Computed values

reaction Mo(CH2CHCH2)Cp(CO)2* → Mo(CH2CCH2)Cp(CO)2* + H* on Mo(321); RPBE//rev-vdW-DF2 (remark: this method puts whole depositions too far uphill); energy of reaction with all species adsorbed separately: -0.62 eV
a-InGaZnO₄ with a surface OH coverage of 6.9 per nm², reaction [C4H9S]* + MoO2Cl2 → Cl* + [C4H9S]MoO2Cl at a full inhibitor layer of butanethiol (bound by BuSH + OH* → C4H9S* + H2O; 5.2 per nm²), less one molecule per cell,, 1.16 nm² periodic slab model; r2SCAN+rVV10 (remark: not checked against measurements; one patch of a glass that a learned potential made; the slab has a lower form); reaction energy from the separated reactants to the adsorbed products: -0.76 eV
adsorbate-free Ru(0001), etch step O3(g) → O (on 3 Ru) + O2 (on 3 Ru) (O3 breaking its O-O bond), in-plane supercell area: 1.01 nm2; r2SCAN+rVV10 (remark: not checked against measurements); E(product) − E(separated reactants): -7.19 eV
a-SiO₂ with a surface OH coverage of 4.1 per nm², reaction O-H* + SiMe3(NMe2) → O-SiMe3* + HNMe2 (SiMe3(NMe2) = (dimethylamino)trimethylsilane), 1.45 nm² periodic slab model; optB88-vdW//r2SCAN+rVV10 (remark: not checked against measurements; one patch of a glass that a learned potential made; the slab has a lower form); reaction energy from the separated reactants to the adsorbed products: -1.66 eV; ΔE, separated reactants → separated products: -0.97 eV; reaction energy including product desorption, relative to the separated reactants, with the surface annealed: -1.09 eV; energy cost of desorbing the volatile by-product: 0.69 eV
amorphous Ta2O5 with 4.7 OH per nm², reaction O-H* + Hf(NMe2)4 → O-Hf(NMe2)3* + HNMe2 (Hf(NMe2)4 = tetrakis(dimethylamido)hafnium) at a full inhibitor layer of acetic acid (bound by AcOH + OH* → C2H3O2* + H2O; 3.9 per nm²), less one molecule per cell,, 1.27 nm² cell; rev-vdW-DF2//r2SCAN+rVV10 (remark: not checked against measurements; one patch of a glass that a learned potential made; the separated products may be too high; the slab has a lower form); ΔE, separated reactants → separated products: -1.46 eV
bare tungsten(110), reaction MoCl5 → MoCl4* + Cl* at a full inhibitor layer of butylphosphonic acid (bound by BuPO3H2 → PC4H10O3* + ½ H2; 5.4 per nm²), 1.48 nm² periodic slab model; r2SCAN+rVV10 (remark: not checked against measurements; a product has no bond to the surface, and might desorb; other bonds change too); reaction energy from the separated reactants to the adsorbed products: -1.62 eV
ligand dissociation on N/Ti-terminated TiN(100) (*Ti(cyclo[CCHCHCHCH])Cl₃ → *TiCl₃ + *cyclo[CCHCHCHCH]); rev-vdW-DF2 (remark: this method puts whole depositions too far uphill); energy of reaction with all species adsorbed separately: 1.65 eV
otherwise H-covered Si(110), reaction SiHCl(g) → SiHCl* (addition to dangling bonds; the Si atom bridges the two sites) at two bonded surface atoms (bare Ge and bare Ge), 1.25 nm² cell; HSE06-D3(BJ)//r2SCAN+rVV10 with a ωB97M-V cluster correction (remark: not checked against measurements); energy of the product relative to the separated reactants: -2.25 eV
Si(001)-(2×1) with all other surface sites capped by H, reaction Cl* + H* → HCl(g) (recombinative desorption) at the two atoms of one dimer (Si-Cl and Si-H), 2.36 nm² simulation cell; r2SCAN+rVV10 (remark: not checked against measurements); net reaction energy to the desorbed, separated products: 3.07 eV
the reaction cyclo[CH(SiCl2)CHCHCHCH]* → cyclo[CH(SiCl)CHCHCHCH]* + Cl* on Si-terminated Mo3Si(110); r2SCAN+rVV10//rev-vdW-DF2 (remark: not checked against measurements); energy of reaction with all species adsorbed separately: 0.36 eV
reaction CH₃N(CH₂)CH₂CH(CH₃)O(a) → CH₃CH(O)CH₂N(CH₂)CH₂(a) + H(a) on δ-Ni₂Si(100), Ni termination, b < a < c axis convention; optB88-vdW//rev-vdW-DF2 (remark: not checked against measurements); energy of reaction with all species adsorbed separately: 0.20 eV
clean GaN(10-10), reaction H2O(g) → OH* + H* (dissociative adsorption; OH goes to the Ga atom and H to the N atom) at two bonded surface atoms (bare Ga and bare N), 1.32 nm² cell; r2SCAN+rVV10 (remark: not checked against measurements); energy of the product relative to the separated reactants: -2.51 eV
amorphous Al2O3 with 7.2 OH per nm², reaction [C11H19O2]* + MoO2Cl2 → Cl* + [C11H19O2]MoO2Cl* at a full inhibitor layer of 2,2,6,6-tetramethyl-3,5-heptanedione (enol) (bound by Hthd + OH* → C11H19O2* + H2O; 1.8 per nm²), less one molecule per cell,, 1.11 nm² cell; rev-vdW-DF2//r2SCAN+rVV10 (remark: not checked against measurements; in the adsorbed product the ligand only bridges to the surface; one patch of a glass that a learned potential made; the slab has a lower form); reaction energy from the separated reactants to the adsorbed products: -0.85 eV
AlCl₂I* → AlCl₂* + I* on the Al-terminated θ-CuAl₂(001) surface; RPBE//rev-vdW-DF2 (remark: this method puts whole depositions too far uphill); energy of reaction with all species adsorbed separately: 0.05 eV
otherwise H-covered 4H-SiC(000-1) with bilayer steps, reaction H(g) + CH3* → CH4(g) (abstraction by a radical) at a surface Si atom at a step's edge, a neighbouring Si bears H, 2.62 nm² cell; RPBE//r2SCAN+rVV10 (remark: not checked against measurements); energy of reaction between isolated reactants and isolated products: -1.58 eV
SiHCl₃* → SiHCl₂* + Cl* on the Mo/Si-terminated (110) surface of tetragonal MoSi₂; optB88-vdW//rev-vdW-DF2 (remark: not checked against measurements); energy of reaction with all species adsorbed separately: -0.31 eV
the reaction Co(CH3N(CH2)CH2CH2N(CH3)CH3)Cl2* → CoCl2* + CH3N(CH2)CH2CH2N(CH3)CH3* on Si-terminated CoSi2(111); optB88-vdW//rev-vdW-DF2 (remark: this method puts whole depositions too far uphill); energy of reaction with all species adsorbed separately: -0.37 eV
pristine bixbyite In₂O₃(111) surface, ligand transfer O* + SF4 → O-SF3* + F*, which hands F to a top In atom (originally bonded to 5 O), in-plane supercell area: 1.78 nm2; ωB97M-V//r2SCAN+rVV10 (remark: not checked against measurements; other bonds change too; the ligand ends on another atom); E(product) − E(separated reactants): -2.72 eV
the reaction MoO2(NH2)* → MoO2* + NH2* on Mo/N-terminated β-Mo2N(001); RPBE//rev-vdW-DF2 (remark: this method puts whole depositions too far uphill); energy of reaction with all species adsorbed separately: 0.05 eV
splitting of adsorbed IrF into iridium and fluorine adatoms on the (211) face of iridium already covered with 11.0 oxygen atoms per square nanometer, periodic surface cell of 1.09 square nanometres; optB88-vdW//rev-vdW-DF2 (remark: this method puts whole depositions too far uphill; the layer rearranges into a higher form than its reference, and a lower one may exist; an adsorbed state may be short-lived; the search may have missed a lower arrangement of the layer); energy of reaction with all species adsorbed separately: 0.16 eV
a-SiC:H (42 at.% H, Si₄₀C₄₄H₆₀), reaction Si-H + HCl → Si-Cl + H2 of one molecule with one Si-H bond, lowest identified by screening such bonds; r2SCAN+rVV10 (remark: this method missed its lab check on reaction energies; the glass is a bond-switching model); reaction energy (relative to the gas-phase molecule and pristine glass, by-product in the gas phase, negative if exothermic): -1.11 eV
chlorine transfer from adsorbed SiCl₃I to the Si-terminated TiSi(210) surface (b < c < a setting) to form adsorbed SiCl₂I; r2SCAN+rVV10//rev-vdW-DF2 (remark: not checked against measurements); energy of reaction with all species adsorbed separately: -1.65 eV
ligand dissociation step Al(CH₃CH(CH₂)CH₃)I_ads → AlI_ads + CH₃CH(CH₂)CH₃_ads on the Al-terminated Al₃Ti(110) slab; r2SCAN+rVV10//rev-vdW-DF2 (remark: this method puts whole depositions too far uphill); energy of reaction with all species adsorbed separately: 0.55 eV
SiI₃CH₂CHCH₂* dissociation to SiI₂CH₂CHCH₂* + I* on the NiSi(111) surface exposing both Ni and Si; r2SCAN+rVV10//rev-vdW-DF2 (remark: not checked against measurements); energy of reaction with all species adsorbed separately: -1.98 eV
reaction Ni(tmeda)* → Ni* + tmeda* on Si-terminated NiSi2(111), tmeda: tetramethylethylenediamine; optB88-vdW//rev-vdW-DF2 (remark: this method puts whole depositions too far uphill); energy of reaction with all species adsorbed separately: 0.11 eV
reaction Hf(CH3NCH2)(N(CH3)2)* → Hf(N(CH3)2)* + CH3NCH2* on Si-terminated HfSi(210) (axes b < c < a); RPBE//rev-vdW-DF2 (remark: this method puts whole depositions too far uphill); energy of reaction with all species adsorbed separately: 1.46 eV
reaction Al(EtCp)(CH3)* → Al(CH3)* + (EtCp)* on Al/Ni-terminated NiAl(110); rev-vdW-DF2 (remark: this method puts whole depositions too far uphill); energy of reaction with all species adsorbed separately: -0.05 eV
aminated monoclinic HfO2(001), with 3.8 bridging NH2 and 3.8 bridging OH per nm², reaction N-H* + HfCl4 → N-HfCl3* + HCl (first ligand exchange), 1.06 nm² cell; r2SCAN+rVV10 (remark: not checked against measurements; other bonds change too); energy of reaction between isolated reactants and isolated products: -0.23 eV; reaction energy ΔE, separated reactants → adsorbed products (before desorption): -0.60 eV; energy needed to release the adsorbed product into the gas phase: 0.36 eV
monoclinic ZrO₂(1̄11), hydroxylated (4.5 bridging OH per nm²), reaction O-H* + RuCpEt(CO)2 → O-RuEt(CO)2* + CpH (RuCpEt(CO)2 = dicarbonyl(cyclopentadienyl)(ethyl)ruthenium), 1.33 nm² periodic slab model; rev-vdW-DF2//r2SCAN+rVV10 (remark: not checked against measurements); reaction energy from the separated reactants to the adsorbed products: 0.41 eV; ΔE, separated reactants → separated products: 1.20 eV; reaction energy including product desorption, relative to the separated reactants, with the surface annealed: 0.64 eV; energy cost of desorbing the volatile by-product: 0.80 eV
acac* + CH₃OH* → Hacac* + CH₃O* on Rh(111), Hacac: acetylacetone (enol), acac: acetylacetonate; optB88-vdW//rev-vdW-DF2 (remark: not checked against measurements); energy of reaction with all species adsorbed separately: -0.05 eV
step Al(CH₃CH(CH₂)CH₃)* → Al* + CH₃CH(CH₂)CH₃* on the (110) face of CoAl, Al/Co-terminated; optB88-vdW//rev-vdW-DF2 (remark: this method puts whole depositions too far uphill); energy of reaction with all species adsorbed separately: 0.68 eV
amorphous Si-O-C network in which 9% of the atoms are C and none are H (model stoichiometry Si₄₂C₁₀O₆₄), reaction Si-O + HCl → Si-Cl + H-O of one molecule with one Si-O bond, arithmetic mean across 3 typical bonds; PBE0-D3(BJ) on r2SCAN+rVV10 geometries (remark: the same calculation in r2SCAN+rVV10 missed its lab check on reaction energies; the glass is a bond-switching model; at some sites the attacked bond doesn't fully break); overall reaction energy from the free gas molecule and guest-free glass to the product (negative if downhill): 0.77 eV